Mo(CO)6 adsorbed on a full inhibitor layer of benzotriazole (bound by benzotriazole + OH* → C6H4N3* + H2O; 2.1 per nm²) on amorphous SiO2 with 4.1 OH per nm² (1.45 nm² cell) was studied in transition-state theory on ωB97M-V//r2SCAN+rVV10 (remark: not checked against measurements; one patch of a glass that a learned potential made; the slab has a lower form; with estimated vibrations), where its Arrhenius activation energy of molecular desorption (250 °C) equals 0.67 eV, its log10 of the rate constant of molecular desorption in s⁻¹ (150 °C) equals 8.5, its log10 of the rate constant of molecular desorption in s⁻¹ (250 °C) equals 10.0 and its log10 of the rate constant of molecular desorption in s⁻¹ (350 °C) equals 11.0. HfI4 adsorbed on a full inhibitor layer of acetylacetone (enol) (bound by Hacac + NH2* → C5H7O2* + NH3; 3.4 per nm²), less one molecule per cell, on NH2/NH-terminated amorphous Si3N4 (4.3 NH2/nm², 4.3 NH/nm²) (1.16 nm² cell) was studied in transition-state theory on optB88-vdW//r2SCAN+rVV10 (remark: not checked against measurements; one patch of a glass that a learned potential made; the slab has a lower form; with estimated vibrations), where its Arrhenius activation energy of molecular desorption (250 °C) equals 1.62 eV, its log10 of the rate constant of molecular desorption in s⁻¹ (150 °C) equals -1.1, its log10 of the rate constant of molecular desorption in s⁻¹ (250 °C) equals 2.6 and its log10 of the rate constant of molecular desorption in s⁻¹ (350 °C) equals 5.1. Within transition-state theory on r2SCAN+rVV10, RuO4 adsorbed on (110) face of molybdenum with a half monolayer of atomic oxygen adsorbed in threefold hollow positions (2×1 periodicity) (1.12 nm² cell) (remark: not checked against measurements; includes a rearrangement of the surface; the adsorbed molecule has a nearly broken bond) is found to have a Arrhenius activation energy of molecular desorption (250 °C) of 7.10 eV, a log10 of the prefactor of molecular desorption in s⁻¹ (250 °C) of 17.6, a log10 of the rate constant of molecular desorption in s⁻¹ (150 °C) of -66.9, a log10 of the rate constant of molecular desorption in s⁻¹ (250 °C) of -50.7, a log10 of the rate constant of molecular desorption in s⁻¹ (350 °C) of -39.8 and a log10 of the rate constant of molecular desorption in s⁻¹ (450 °C) of -31.9. Within transition-state theory on ωB97M-V//r2SCAN+rVV10, (benzene)(1,3-cyclohexadiene)ruthenium adsorbed on amorphous HfO2 film surface with an areal OH density of 6.7/nm² (1.19 nm² cell) (remark: not checked against measurements; one patch of a glass that a learned potential made) is found to have a Arrhenius activation energy of molecular desorption (250 °C) of 1.28 eV, a log10 of the rate constant of molecular desorption in s⁻¹ (150 °C) of 2.4, a log10 of the rate constant of molecular desorption in s⁻¹ (250 °C) of 5.3, a log10 of the rate constant of molecular desorption in s⁻¹ (350 °C) of 7.3 and a log10 of the rate constant of molecular desorption in s⁻¹ (450 °C) of 8.7.